First-principles data

MACE-MPA-0 (machine-learned potential) predicts that Ge substituting for As (next to 3 Hf and 3 Y) in Y5Hf3As8 [R-3m] (1 in 16) has a substitution energy E<sub>sub</sub> of 1.0 eV.